Simulation summary

GaAs, interstitial H complexed with O replacing As, net charge +1, electron spin 1/2, roughly Cs local symmetry by DD-PBE0 on HSE06 geometries (remark: this charge is never the stable one) => net spin on all the As atoms 0.27 electrons, net spin on all the Ga atoms 0.46 electrons, net spin on all the H atoms 0.22 electrons, net spin on all the O atoms 0.06 electrons